According to LAK, ordered Hg0.25Zn0.75S [I-42m, no. 121] has a computed smallest vertical gap minus band gap with the Lebeda–Aschebrock–Kümmel (LAK) functional of 0.00 eV.